BEEF-vdW run on Au1 I1 S2 in No. 20 finished: volume = 33.1 Å³ per atom
PBEsol run on Ge2 Si1 Sn1 in No. 156, ε_biax = +1% in the (0001) plane finished: volume = 25.1 Å³ per atom
SevenNet-l3i5 (machine-learned potential) run on As1 Sb1 Sn1 Zn1 in No. 160 finished: volume = 29.1 Å³ per atom
PET-OMat-S (machine-learned potential) run on BaMgZrSe4 in P4/nbm finished: volume = 33.2 Å³ per atom
HISS run on SrCdF4 in I41/a finished: volume = 14.8 Å³ per atom
PET-OMAD-S (machine-learned potential) run on C1 Ge1 Si1 in No. 44, uniaxial [100] strain of -3% finished: volume = 13.9 Å³ per atom
HSE06 run on MoSiC2 in P3m1 finished: volume = 11.3 Å³ per atom
r2SCAN+D3(BJ)-ATM run on Cd1 Hg1 Mg1 S3 in No. 44 finished: volume = 24.3 Å³ per atom